First-principles data

[HSE06] (110)-oriented Co₂RuGeSi₂ surface (P4mm), 6.1 Å slab (remark: doubtful: it includes the strain energy of another functional's geometry): surface energy σ = 1.28 J m-2
[HSE06] Nb5Ga3 (I4/mcm), (101) surface, 4.5 Å film (remark: doubtful: it includes the strain energy of another functional's geometry): surface energy σ = 2.15 J m-2